Calculated properties

La2LuScO6 (space group P3m1) by HSE03 -> calculated Eg 4.97 eV
CrGeTe2 (space group Pnnm), (001) surface, 4.1 Å film by PBE -> work function 4.27 eV